Relaxed structures from a DFT study of these cases:
- Fe on Ga's site with added H near the interface of Si3N4 on the polar faces of GaN
- Fe on Ga's site near the interface of Si3N4 on the polar faces of GaN

They can include metastable forms and reference structures, such as a clean host or a free molecule. Learned potentials proposed many of the starting structures, and made any amorphous part.

A periodic cell (FeGa74H22N146Si50, charge -1, net moment 3 μB), relaxed in r2SCAN:
293
Lattice="11.4786 0 0 -0.4415 11.4701 0 -0.2932 -0.2245 23.9293" pbc="T T T"
H 7.219 10.317 0.012
N 10.156 1.233 0.435
N 0.03 6.629 0.539
N 9.18 4.406 0.679
N 1.682 0.432 0.819
N 6.984 1.97 0.778
N 3.834 2.714 0.835
N 0.759 3.567 0.83
N 6.128 4.982 0.759
N 3.054 5.777 0.848
N 2.162 8.857 0.82
N 10.533 9.637 0.769
N 4.296 11.091 0.776
N 8.3 7.356 0.913
N 5.255 8.078 0.878
N 7.407 10.409 0.999
Ga 8.727 2.504 1.245
Ga 10.13 7.843 1.342
Ga 9.225 10.973 1.306
Ga 6.519 0.282 1.442
Ga 0.402 1.678 1.351
Ga 5.687 3.173 1.408
Ga 10.947 4.874 1.417
Ga 4.746 6.263 1.412
Ga 1.783 7.03 1.362
Ga 0.836 10.185 1.378
Ga 3.363 0.901 1.452
Ga 2.58 4.089 1.463
Ga 7.842 5.563 1.455
Ga 6.99 8.614 1.54
Ga 3.91 9.338 1.488
N 0.354 1.749 3.318
N 8.782 2.519 3.252
N 10.962 4.837 3.33
N 1.69 7.093 3.338
N 10.101 7.852 3.297
N 0.808 10.128 3.345
N 9.209 10.947 3.28
N 6.515 0.21 3.386
N 3.462 0.953 3.396
N 5.645 3.267 3.363
N 2.565 4.008 3.401
N 7.868 5.557 3.37
N 4.808 6.321 3.377
N 6.99 8.614 3.439
N 3.902 9.368 3.402
Ga 1.671 0.453 3.99
Ga 10.084 1.256 3.964
Ga 7.003 2.004 3.959
Ga 3.892 2.737 4.029
Ga 0.798 3.515 3.998
Ga 9.204 4.28 3.981
Ga 6.097 5.037 4.021
Ga 3.018 5.812 3.987
Ga -0.055 6.608 4.012
Ga 8.344 7.345 4.01
Ga 2.113 8.865 4.021
Ga 10.525 9.654 3.969
Ga 7.433 10.431 3.978
Ga 5.221 8.089 4.056
Ga 4.329 11.162 4.055
N 1.673 0.464 5.948
N 10.083 1.262 5.912
N 6.998 1.997 5.925
N 0.804 3.519 5.948
N 9.21 4.295 5.926
N 3.019 5.809 5.945
N -0.065 6.591 5.945
N 8.334 7.359 5.938
N 10.51 9.669 5.919
N 7.416 10.423 5.915
N 3.895 2.746 5.975
N 6.112 5.041 5.958
N 5.218 8.103 5.986
N 2.119 8.877 5.957
N 4.322 11.164 5.994
Ga 9.181 10.947 6.513
Ga 6.537 0.217 6.593
Ga 3.424 0.968 6.63
Ga 0.37 1.736 6.617
Ga 8.754 2.516 6.581
Ga 5.664 3.254 6.594
Ga 2.571 4.03 6.602
Ga 10.978 4.805 6.596
Ga 7.882 5.575 6.569
Ga 4.78 6.308 6.602
Ga 1.706 7.093 6.601
Ga 10.102 7.892 6.611
Ga 7 8.635 6.57
Ga 3.877 9.372 6.622
Ga 0.793 10.154 6.653
N 9.011 11.108 8.427
N 8.737 2.548 8.53
N 5.659 3.252 8.542
N 11.002 4.78 8.544
N 7.874 5.59 8.502
N 4.794 6.293 8.547
N 1.733 7.078 8.538
N 10.122 7.852 8.509
N 7.005 8.639 8.513
N 6.498 0.219 8.553
N 3.425 0.981 8.582
N 0.381 1.726 8.589
N 2.579 4.021 8.559
N 3.907 9.349 8.559
N 0.873 10.145 8.565
H 9.689 10.427 8.827
Ga 9.205 4.337 9.128
Ga 8.378 7.388 9.123
Ga 5.247 8.085 9.142
Ga 10.071 1.297 9.189
Ga 6.983 1.993 9.182
Ga 3.894 2.752 9.215
Ga 0.837 3.508 9.24
Ga 6.137 5.029 9.155
Ga 3.019 5.802 9.202
Ga -0.048 6.605 9.153
Ga 2.122 8.863 9.236
Ga 7.376 10.416 9.183
Ga 4.285 11.146 9.172
Ga 1.677 0.401 9.283
Fe 10.837 9.327 9.717
N 8.368 7.379 11.046
N 10.065 1.257 11.123
N 9.207 4.341 11.057
N 6.159 4.989 11.107
N -0.026 6.584 11.084
N 5.273 8.047 11.082
N 7.445 10.401 11.147
N 4.29 11.095 11.114
N 6.998 1.962 11.154
N 3.912 2.765 11.175
N 0.845 3.504 11.241
N 3.026 5.797 11.15
N 2.175 8.833 11.214
N 1.749 0.431 11.29
N 10.598 9.8 11.602
Ga 6.491 0.153 11.711
Ga 8.777 2.568 11.698
Ga 10.977 4.839 11.664
Ga 7.889 5.629 11.716
Ga 4.815 6.253 11.704
Ga 10.134 7.898 11.74
Ga 7.029 8.59 11.706
Ga 3.516 0.974 11.846
Ga 5.684 3.228 11.773
Ga 1.693 7.048 11.825
Ga 3.956 9.278 11.755
Ga 0.361 1.693 11.85
Ga 2.61 4.051 11.921
Ga 9.152 11.007 11.867
Ga 0.971 10.116 12.086
H 0.185 1.519 13.39
N 6.103 -0.043 13.54
H 3.889 1.156 13.459
N 8.941 2.938 13.557
N 10.804 5.168 13.602
N 8.079 5.755 13.642
N 5.019 6.091 13.605
N 10.009 7.767 13.648
N 7.001 8.267 13.6
N 2.953 4.259 13.804
N 1.417 7.115 13.758
N 4.082 8.661 13.761
N 9.011 -0.002 13.948
N 5.583 3.135 13.856
H -0.012 4.496 14.016
N 1.629 9.81 14.006
H 6.553 3.372 14.094
Si 9.153 4.556 14.086
H 4.284 9.601 14.136
Si 8.415 7.396 14.153
Si 5.513 7.595 14.198
Si 4.563 4.635 14.35
Si -0.203 6.807 14.274
Si 5.548 1.299 14.533
H 0.45 2.634 14.462
Si 2.409 8.316 14.497
H 9.316 10.959 14.466
Si 6.951 11.167 14.623
Si 8.815 1.701 14.716
N 0.558 3.367 15.171
N 7.223 1.364 15.268
Si 2.18 3.884 15.27
Si 0.912 10.577 15.276
N 1.519 0.788 15.513
N 10.682 10.616 15.689
N 3.373 2.714 15.85
N 9.205 4.31 15.757
N 4.644 0.423 15.905
N 10.085 1.816 15.918
N 5.706 7.626 15.914
N 8.478 7.842 15.865
N 6.59 10.158 15.931
N -0.375 6.765 16.029
N 4.714 4.812 16.086
Si 10.613 3.437 16.18
N 2.816 8.017 16.191
Si -0.11 0.783 16.277
Si 3.02 1.153 16.285
H 9.054 5.105 16.363
N 1.959 5.23 16.406
Si 7.048 8.572 16.442
Si 9.816 7.567 16.9
Si 4.39 7.906 16.911
N 1.302 10.018 16.923
Si 5.271 10.845 16.916
H 6.41 2.022 17.043
Si 4.544 3.32 16.977
Si 3.458 5.374 17.202
Si 0.507 5.729 17.161
Si -0.354 10.182 17.311
N 4.261 9.554 17.546
N 11.075 4.188 17.621
Si 2.524 9.145 17.613
N 5.7 2.335 17.713
H 6.817 6.03 17.839
N 2.593 1.334 17.933
N 10.313 8.897 17.949
N -0.146 0.302 18.008
N 9.403 6.42 18.095
N 4.078 6.673 18.109
N 6.862 0.102 18.174
N 3.506 3.982 18.199
N 7.095 8.75 18.157
H 2.039 0.597 18.342
H 8.751 2.12 18.634
N 0.613 6.725 18.6
Si 7.932 5.976 18.796
Si 2.673 2.716 18.935
Si 7.377 10.342 18.881
Si 5.923 1.257 19.146
N 9.639 2.187 19.127
Si 10.063 3.868 19.055
N 8.356 4.41 19.337
N 2.116 8.829 19.348
Si 10.363 0.669 19.422
Si 10.572 6.494 19.378
N 8.983 10.653 19.51
Si 10.116 9.279 19.649
Si 6.506 8.11 19.721
Si 4.284 6.259 19.829
N 4.98 -0.077 19.951
N 1.296 3.012 19.962
Si 1.612 7.249 19.951
N 3.806 2.29 20.128
N 10.927 4.959 20.081
N 5.434 4.885 20.169
N 2.573 5.841 20.279
N 7.502 6.846 20.25
N 9.906 7.755 20.324
N 4.9 7.907 20.279
N 6.641 9.74 20.319
N 6.4 2.458 20.366
Si 7.116 4.022 20.436
N 2.144 0.304 20.512
Si 1.125 4.637 20.613
N -0.024 9.874 20.604
Si 1.722 10.048 20.588
Si 3.778 0.729 20.795
Si 4.897 3.353 20.755
Si 4.784 9.725 20.805
N 10.99 0.923 21.137
Si 1.131 1.585 21.054
H -0.383 10.69 21.117
Si 8.697 7.359 21.472
H 0.172 8.221 21.526
N 0.711 7.355 21.568
N 3.142 9.865 21.68
Si 7.263 10.085 21.917
N 8.363 0.277 22.142
N 7.364 4.29 22.173
N 0.775 4.82 22.321
N 8.209 8.737 22.317
N 4.518 3.628 22.412
N 9.548 6.016 22.361
N 5.532 10.14 22.405
H 7.564 0.813 22.502
N 4.079 0.931 22.471
Si 9.803 1.252 22.5
N 1.675 2.293 22.534
N 10.12 3.027 22.514
H 5.498 6.112 22.556
Si -0.161 6.228 22.653
Si 8.969 4.388 22.835
Si 5.787 4.715 22.942
Si 3.428 2.398 23.045
Si 0.38 3.344 23.041
Si 4.051 10.821 22.96
H 1.929 8.63 23.727
H 10.168 9.396 23.678
H 7.955 7.283 23.832
H 4.992 7.905 23.788

A periodic cell (FeGa74H22N146Si50, charge +1, net moment 5 μB), relaxed in r2SCAN:
293
Lattice="11.4786 0 0 -0.4415 11.4701 0 -0.2932 -0.2245 23.9293" pbc="T T T"
H 7.255 10.308 0.028
N 10.16 1.234 0.449
N 0.033 6.631 0.544
N 9.184 4.405 0.686
N 6.995 1.968 0.808
N 3.84 2.716 0.838
N 0.763 3.567 0.837
N 6.132 4.983 0.761
N 2.169 8.859 0.826
N 10.538 9.638 0.787
N 4.305 11.095 0.782
N 1.686 0.435 0.851
N 3.06 5.777 0.863
N 8.305 7.358 0.929
N 5.268 8.082 0.891
N 7.421 10.408 1.019
Ga 8.741 2.501 1.245
Ga 10.136 7.839 1.34
Ga 9.234 10.977 1.316
Ga 6.529 0.274 1.445
Ga 3.376 0.905 1.448
Ga 0.402 1.683 1.354
Ga 5.691 3.176 1.401
Ga 10.952 4.876 1.412
Ga 4.755 6.264 1.404
Ga 1.786 7.03 1.353
Ga 0.843 10.183 1.378
Ga 2.584 4.087 1.457
Ga 7.846 5.561 1.452
Ga 3.919 9.34 1.483
Ga 7 8.617 1.556
N 0.354 1.742 3.341
N 8.798 2.505 3.275
N 10.968 4.832 3.335
N 1.696 7.089 3.343
N 10.108 7.846 3.311
N 9.223 10.938 3.311
N 6.535 0.196 3.407
N 3.476 0.95 3.402
N 5.654 3.262 3.366
N 2.571 4.002 3.403
N 7.875 5.55 3.376
N 4.818 6.318 3.378
N 3.912 9.365 3.405
N 0.817 10.122 3.362
N 7.004 8.617 3.466
Ga 7.01 2 3.948
Ga 1.685 0.452 3.972
Ga 10.093 1.242 3.986
Ga 3.902 2.736 4.02
Ga 0.806 3.512 3.988
Ga 9.212 4.271 3.972
Ga 6.102 5.031 4.011
Ga 3.028 5.806 3.969
Ga -0.045 6.598 4.001
Ga 8.351 7.333 4.004
Ga 5.228 8.082 4.047
Ga 2.128 8.857 4.006
Ga 10.537 9.641 3.961
Ga 7.454 10.428 4.001
Ga 4.342 11.157 4.047
N 7.004 1.991 5.926
N 0.811 3.509 5.948
N 9.216 4.278 5.928
N 3.025 5.803 5.939
N 8.342 7.343 5.95
N 10.538 9.638 5.949
N 1.689 0.457 5.954
N 10.093 1.221 5.981
N 3.901 2.743 5.974
N 6.115 5.033 5.956
N -0.057 6.574 5.951
N 5.229 8.096 5.985
N 2.139 8.868 5.959
N 7.462 10.418 5.984
N 4.341 11.159 5.995
Ga 9.231 10.903 6.535
Ga 6.549 0.221 6.588
Ga 3.447 0.968 6.615
Ga 0.394 1.736 6.614
Ga 8.751 2.506 6.573
Ga 5.669 3.248 6.586
Ga 2.579 4.025 6.591
Ga 10.982 4.783 6.581
Ga 7.88 5.552 6.554
Ga 4.784 6.298 6.59
Ga 1.719 7.08 6.583
Ga 10.106 7.851 6.575
Ga 7.002 8.615 6.567
Ga 3.9 9.37 6.603
Ga 0.834 10.149 6.594
N 8.733 2.533 8.527
N 5.659 3.243 8.539
N 10.993 4.776 8.536
N 7.868 5.576 8.493
N 4.786 6.287 8.54
N 1.722 7.085 8.528
N 10.11 7.858 8.523
N 6.989 8.621 8.513
N 3.904 9.358 8.545
N 6.513 0.216 8.552
N 3.431 0.974 8.573
N 0.396 1.735 8.59
N 2.579 4.021 8.553
N 0.858 10.146 8.568
N 9.17 10.946 8.657
Ga 9.196 4.333 9.129
Ga -0.035 6.568 9.136
Ga 8.325 7.352 9.124
Ga 5.225 8.069 9.143
Ga 10.094 1.371 9.194
Ga 6.977 1.994 9.195
Ga 3.895 2.755 9.219
Ga 0.848 3.524 9.247
Ga 6.122 5.019 9.159
Ga 3.018 5.796 9.199
Ga 2.167 8.841 9.226
Ga 7.314 10.383 9.193
Ga 4.289 11.149 9.18
Ga 1.704 0.448 9.294
Fe 10.685 9.532 9.292
H 9.368 10.819 9.663
N 9.196 4.348 11.05
N 8.343 7.382 11.032
N 10.054 1.246 11.128
N 6.14 4.988 11.108
N 3.004 5.804 11.143
N -0.06 6.638 11.052
N 5.244 8.05 11.075
N 4.272 11.097 11.113
N 6.988 1.967 11.156
N 3.893 2.76 11.171
N 0.826 3.528 11.241
N 2.145 8.836 11.178
N 7.425 10.402 11.155
N 1.712 0.43 11.263
N 10.55 9.76 11.316
Ga 6.465 0.167 11.724
Ga 8.763 2.576 11.704
Ga 10.959 4.87 11.661
Ga 7.866 5.627 11.723
Ga 4.795 6.253 11.711
Ga 10.087 7.895 11.735
Ga 6.995 8.588 11.709
Ga 5.661 3.223 11.784
Ga 1.676 7.052 11.821
Ga 3.933 9.286 11.761
Ga 3.484 0.97 11.872
Ga 0.348 1.713 11.858
Ga 2.604 4.055 11.932
Ga 9.11 11.018 11.943
Ga 0.94 10.111 12.032
H 3.725 1.11 13.445
H 0.19 1.5 13.389
N 6.106 0.005 13.552
N 8.947 2.954 13.55
N 10.795 5.203 13.586
N 8.084 5.78 13.633
N 5.016 6.104 13.602
N 9.999 7.825 13.626
N 6.985 8.285 13.592
N 1.403 7.129 13.737
N 4.061 8.684 13.743
N 2.954 4.278 13.8
N 9.035 -0.014 13.936
N 5.582 3.133 13.868
H -0.014 4.538 14.009
N 1.569 9.815 13.959
H 6.554 3.385 14.086
Si 9.152 4.577 14.086
H 4.264 9.619 14.132
Si 8.402 7.424 14.154
Si 5.497 7.611 14.199
Si -0.215 6.84 14.269
Si 4.559 4.651 14.362
H 0.452 2.655 14.457
Si 2.386 8.334 14.486
H 9.332 10.966 14.502
Si 5.609 1.333 14.592
Si 6.961 11.17 14.624
Si 8.84 1.723 14.719
N 0.553 3.402 15.147
N 7.267 1.37 15.285
Si 2.177 3.905 15.27
Si 0.895 10.597 15.255
N 1.522 0.804 15.503
N 9.205 4.324 15.75
N 10.669 10.643 15.676
N 3.371 2.736 15.846
N 4.661 0.457 15.905
N 10.103 1.835 15.907
N 5.696 7.647 15.907
N 8.471 7.859 15.856
N 6.592 10.169 15.928
N -0.386 6.788 16.015
N 4.712 4.83 16.089
Si 10.619 3.459 16.177
N 2.806 8.039 16.169
Si -0.099 0.802 16.287
Si 3.022 1.175 16.28
H 9.038 5.107 16.368
N 1.955 5.254 16.395
Si 7.041 8.584 16.448
Si 9.806 7.581 16.902
Si 4.377 7.924 16.904
N 1.288 10.022 16.892
Si 5.274 10.861 16.925
Si 4.541 3.338 16.985
H 6.433 2.064 17.076
Si 3.448 5.391 17.205
Si 0.504 5.75 17.156
Si -0.365 10.193 17.299
N 4.248 9.574 17.529
N 11.078 4.207 17.615
Si 2.511 9.165 17.606
N 5.697 2.358 17.723
H 6.812 6.04 17.84
N 2.593 1.347 17.926
N 10.302 8.912 17.942
N -0.142 0.311 18.004
N 9.399 6.429 18.089
N 4.065 6.695 18.103
N 6.856 0.115 18.175
N 3.496 3.997 18.198
N 7.088 8.762 18.157
H 2.053 0.604 18.342
N 0.607 6.745 18.589
H 8.738 2.135 18.669
Si 7.928 5.985 18.798
Si 2.673 2.725 18.937
Si 7.374 10.356 18.886
N 9.647 2.2 19.12
Si 10.065 3.881 19.055
Si 5.914 1.269 19.156
N 8.358 4.42 19.338
N 2.109 8.847 19.338
Si 10.364 0.679 19.421
Si 10.569 6.507 19.375
N 8.982 10.667 19.506
Si 10.112 9.291 19.648
Si 6.505 8.119 19.724
Si 4.279 6.271 19.828
Si 1.608 7.264 19.944
N 4.98 -0.073 19.955
N 1.3 3.022 19.966
N 3.817 2.293 20.119
N 10.932 4.973 20.078
N 5.431 4.896 20.169
N 2.567 5.855 20.273
N 7.501 6.855 20.251
N 9.901 7.765 20.32
N 4.896 7.918 20.276
N 6.643 9.748 20.322
N 6.404 2.467 20.373
Si 7.118 4.031 20.438
N 2.144 0.315 20.509
Si 1.129 4.649 20.614
N -0.026 9.884 20.601
Si 1.72 10.059 20.587
Si 3.778 0.734 20.797
Si 4.898 3.362 20.756
Si 4.783 9.729 20.808
N 10.991 0.932 21.137
Si 1.132 1.593 21.055
H -0.386 10.697 21.118
Si 8.696 7.368 21.474
H 0.166 8.23 21.524
N 0.707 7.365 21.564
N 3.139 9.872 21.682
Si 7.263 10.089 21.921
N 8.366 0.281 22.15
N 7.365 4.298 22.176
N 0.777 4.826 22.324
N 8.208 8.741 22.329
N 4.518 3.635 22.414
N 9.549 6.023 22.366
N 5.533 10.141 22.411
H 7.562 0.825 22.486
N 4.08 0.936 22.475
Si 9.805 1.256 22.496
N 1.676 2.295 22.54
N 10.122 3.03 22.523
H 5.496 6.122 22.564
Si -0.161 6.235 22.646
Si 8.97 4.393 22.836
Si 5.787 4.723 22.938
Si 3.429 2.404 23.044
Si 0.382 3.349 23.042
Si 4.054 10.825 22.959
H 1.933 8.635 23.732
H 10.169 9.4 23.694
H 7.957 7.293 23.847
H 5.018 7.915 23.801

A periodic cell (FeGa74H22N146Si50, charge +1, net moment 5 μB), relaxed in r2SCAN:
293
Lattice="11.4786 0 0 -0.4415 11.4701 0 -0.2932 -0.2245 23.9293" pbc="T T T"
H 7.228 10.315 0.018
N 10.158 1.228 0.442
N 0.03 6.622 0.543
N 9.181 4.397 0.682
N 1.683 0.427 0.844
N 6.989 1.962 0.8
N 3.836 2.709 0.838
N 0.761 3.558 0.834
N 6.126 4.976 0.76
N 2.163 8.853 0.823
N 10.534 9.63 0.779
N 4.299 11.088 0.782
N 3.056 5.769 0.863
N 8.297 7.349 0.923
N 5.255 8.075 0.885
N 7.412 10.405 1.007
Ga 8.736 2.492 1.242
Ga 1.784 7.024 1.349
Ga 10.13 7.832 1.333
Ga 9.227 10.969 1.304
Ga 6.522 0.272 1.444
Ga 3.37 0.897 1.449
Ga 0.399 1.674 1.352
Ga 5.687 3.168 1.401
Ga 10.947 4.864 1.406
Ga 7.84 5.55 1.445
Ga 4.75 6.257 1.404
Ga 0.837 10.176 1.375
Ga 2.58 4.078 1.458
Ga 6.989 8.614 1.538
Ga 3.911 9.335 1.485
N 0.351 1.731 3.335
N 8.793 2.494 3.268
N 10.964 4.814 3.328
N 1.696 7.084 3.341
N 10.099 7.834 3.307
N 9.215 10.93 3.292
N 6.526 0.191 3.401
N 3.468 0.941 3.405
N 5.648 3.252 3.366
N 2.567 3.995 3.404
N 7.868 5.533 3.367
N 4.813 6.312 3.38
N 6.989 8.612 3.447
N 3.901 9.359 3.408
N 0.808 10.114 3.358
Ga 1.677 0.442 3.976
Ga 10.087 1.229 3.983
Ga 7.008 1.991 3.95
Ga 3.897 2.726 4.021
Ga 0.802 3.497 3.987
Ga 9.207 4.257 3.968
Ga 6.095 5.02 4.009
Ga 3.024 5.798 3.97
Ga -0.044 6.579 3.976
Ga 8.326 7.321 3.97
Ga 5.219 8.079 4.045
Ga 2.116 8.855 4.011
Ga 10.523 9.641 3.953
Ga 7.45 10.424 3.992
Ga 4.338 11.152 4.05
N 7.004 1.981 5.928
N 0.812 3.493 5.948
N 9.213 4.265 5.927
N 3.021 5.797 5.942
N -0.055 6.547 5.929
N 8.299 7.324 5.919
N 10.513 9.615 5.935
N 1.68 0.442 5.962
N 10.091 1.21 5.957
N 3.898 2.733 5.977
N 6.108 5.023 5.956
N 5.216 8.094 5.986
N 2.12 8.868 5.97
N 7.451 10.411 5.954
N 4.338 11.153 5.998
Ga 10.066 7.803 6.431
Ga 7.874 5.534 6.547
Ga 6.554 0.207 6.593
Ga 3.442 0.957 6.615
Ga 0.377 1.72 6.619
Ga 8.758 2.483 6.576
Ga 5.668 3.236 6.585
Ga 2.577 4.015 6.592
Ga 10.981 4.761 6.575
Ga 4.782 6.295 6.589
Ga 1.715 7.074 6.579
Ga 6.989 8.629 6.556
Ga 3.886 9.368 6.608
Ga 0.798 10.142 6.602
Ga 9.211 10.9 6.601
H 10.865 8.557 8.243
N 8.752 2.511 8.534
N 5.673 3.248 8.539
N 11.003 4.758 8.533
N 7.906 5.597 8.49
N 4.801 6.296 8.539
N 1.727 7.087 8.529
N 10.176 7.82 8.457
N 7.004 8.651 8.507
N 6.541 0.203 8.56
N 3.442 0.965 8.575
N 0.389 1.717 8.599
N 2.583 4.019 8.555
N 3.885 9.359 8.552
N 0.774 10.122 8.605
N 9.202 10.928 8.576
Ga 9.21 4.308 9.128
Ga 8.308 7.385 9.114
Ga 5.233 8.089 9.138
Ga 10.077 1.266 9.207
Ga 6.989 1.987 9.19
Ga 3.905 2.756 9.217
Ga 0.85 3.497 9.247
Ga 6.141 5.027 9.153
Ga 3.034 5.796 9.197
Ga 0.006 6.514 9.154
Ga 2.139 8.852 9.244
Ga 7.429 10.419 9.206
Ga 4.316 11.144 9.181
Ga 1.715 0.452 9.294
Fe 10.538 9.909 9.505
N 9.209 4.355 11.048
N 8.376 7.406 11.014
N 10.062 1.255 11.146
N 6.159 5 11.101
N 3.016 5.81 11.141
N -0.048 6.644 11.056
N 5.26 8.057 11.072
N 4.281 11.101 11.115
N 6.998 1.973 11.155
N 3.906 2.768 11.169
N 0.837 3.532 11.241
N 2.15 8.844 11.194
N 7.437 10.412 11.171
N 1.725 0.433 11.269
N 10.563 9.804 11.444
Ga 6.473 0.172 11.725
Ga 8.773 2.583 11.703
Ga 10.97 4.869 11.668
Ga 7.887 5.64 11.712
Ga 4.809 6.26 11.707
Ga 10.112 7.908 11.747
Ga 7.008 8.603 11.708
Ga 5.676 3.232 11.78
Ga 1.692 7.056 11.829
Ga 3.946 9.29 11.761
Ga 3.499 0.978 11.87
Ga 0.356 1.718 11.863
Ga 2.615 4.059 11.93
Ga 9.099 11.048 11.96
Ga 0.972 10.125 12.079
H 3.739 1.121 13.445
H 0.214 1.508 13.396
N 6.109 0.012 13.555
N 8.95 2.958 13.553
N 10.806 5.203 13.59
N 8.095 5.785 13.624
N 5.024 6.105 13.599
N 10.009 7.819 13.633
N 6.995 8.282 13.588
N 1.412 7.133 13.742
N 4.072 8.684 13.744
N 2.958 4.282 13.799
N 5.586 3.14 13.864
N 9.032 0 13.952
H -0.007 4.534 14.014
N 1.591 9.821 13.979
H 6.557 3.39 14.087
Si 9.158 4.58 14.085
H 4.275 9.619 14.133
Si 8.41 7.425 14.155
Si 5.507 7.611 14.198
Si -0.205 6.837 14.276
Si 4.563 4.653 14.36
H 0.456 2.654 14.46
Si 2.4 8.334 14.494
H 9.331 10.975 14.51
Si 5.605 1.339 14.592
Si 6.96 11.182 14.633
Si 8.838 1.731 14.727
N 0.557 3.402 15.15
N 7.262 1.381 15.292
Si 2.182 3.906 15.269
Si 0.902 10.599 15.268
N 1.524 0.806 15.509
N 9.211 4.33 15.749
N 10.674 10.642 15.681
N 3.377 2.736 15.844
N 4.661 0.456 15.906
N 10.104 1.839 15.913
N 5.702 7.648 15.906
N 8.477 7.861 15.857
N 6.593 10.172 15.929
N -0.38 6.788 16.019
N 4.715 4.832 16.088
Si 10.623 3.461 16.178
N 2.813 8.037 16.174
Si -0.099 0.803 16.291
Si 3.025 1.176 16.282
H 9.044 5.112 16.37
N 1.958 5.255 16.396
Si 7.046 8.586 16.448
Si 9.811 7.582 16.904
Si 4.385 7.923 16.907
N 1.293 10.022 16.902
Si 5.275 10.861 16.927
Si 4.545 3.339 16.984
H 6.434 2.063 17.075
Si 3.452 5.391 17.205
Si 0.508 5.749 17.16
Si -0.361 10.193 17.306
N 4.253 9.572 17.533
N 11.081 4.206 17.617
Si 2.516 9.162 17.612
N 5.7 2.357 17.724
H 6.816 6.038 17.837
N 2.595 1.349 17.927
N 10.306 8.91 17.945
N -0.141 0.312 18.008
N 9.401 6.428 18.089
N 4.072 6.693 18.105
N 6.858 0.115 18.176
N 3.498 3.997 18.197
N 7.091 8.762 18.157
H 2.055 0.605 18.343
N 0.61 6.743 18.593
H 8.738 2.134 18.671
Si 7.93 5.983 18.796
Si 2.675 2.726 18.937
Si 7.376 10.355 18.887
N 9.647 2.199 19.122
Si 10.066 3.879 19.057
Si 5.915 1.268 19.157
N 8.359 4.418 19.337
N 2.113 8.843 19.341
Si 10.364 0.678 19.423
Si 10.57 6.505 19.376
N 8.983 10.665 19.507
Si 6.506 8.117 19.724
Si 10.113 9.289 19.651
Si 4.282 6.269 19.83
Si 1.61 7.261 19.948
N 4.98 -0.076 19.954
N 1.302 3.02 19.966
N 3.819 2.29 20.118
N 10.933 4.971 20.079
N 5.432 4.893 20.17
N 7.502 6.852 20.249
N 2.57 5.852 20.275
N 9.902 7.763 20.322
N 4.898 7.916 20.277
N 6.644 9.746 20.322
N 6.405 2.465 20.373
Si 7.118 4.03 20.437
N 2.146 0.312 20.507
Si 1.13 4.646 20.614
N -0.024 9.881 20.604
Si 1.721 10.057 20.588
Si 3.779 0.732 20.796
Si 4.899 3.359 20.757
Si 4.784 9.727 20.808
N 10.992 0.928 21.137
Si 1.133 1.589 21.053
H -0.384 10.695 21.119
Si 8.696 7.364 21.473
H 0.168 8.226 21.526
N 0.708 7.361 21.567
N 3.14 9.868 21.682
Si 7.263 10.086 21.921
N 8.365 0.278 22.145
N 7.363 4.296 22.175
N 0.778 4.822 22.324
N 8.208 8.737 22.327
N 4.515 3.631 22.414
N 9.548 6.018 22.365
N 5.533 10.139 22.41
H 7.561 0.822 22.481
N 4.08 0.933 22.474
Si 9.804 1.253 22.494
N 1.676 2.291 22.538
N 10.121 3.027 22.518
H 5.494 6.118 22.564
Si -0.162 6.229 22.646
Si 8.969 4.388 22.833
Si 5.784 4.719 22.938
Si 3.428 2.399 23.044
Si 0.382 3.343 23.039
Si 4.052 10.821 22.959
H 1.929 8.63 23.73
H 10.168 9.389 23.687
H 7.952 7.28 23.841
H 4.995 7.905 23.794
